Simulation summary

When CoPd [No. 187] is calculated with MACE-MPA-0 (machine-learned potential) (remark: without LO-TO splitting), the highest zone-center phonon is 226 cm⁻¹.